Simulation summary

With PET-OMat-S (machine-learned potential), we obtain for RhAgCu (P3m1, trigonal) an average volume per atom of 14.6 A^3/atom.